We ran DD-PBE0 on HSE06 geometries on yttrium substituting for zirconium in ordered Hf₀.₅Zr₀.₅O₂ (space group No. 7) (polar orthorhombic phase, Hf and Zr in alternate (001) planes, charge 0, spin 1/2, about C1 symmetry, nucleus: Zr with 7 O at 1.98 to 2.27 Å, 3.12 Å from the atom with the most spin) (remark: a lower, rearranged state exists; the isotropic part lacks core polarization) and found that its axial hyperfine parameter b of ⁹¹Zr (defined by A∥ = a + 2b) is -0.30 MHz. When hafnium substituting for zirconium complexed with the oxygen self-interstitial in m-zirconium(IV) oxide (charge +1, spin 1/2, about C1 symmetry, nucleus: Zr with 8 O at 2.10 to 2.30 Å, 2.19 Å from the atom with the most spin) is calculated with r2SCAN on HSE06 geometries (remark: this charge is never the stable one; the isotropic part lacks core polarization; in a test radical the isotropic part was over 25% off the all-electron value), the axial hyperfine parameter b of ⁹¹Zr (defined by A∥ = a + 2b) is -0.29 MHz.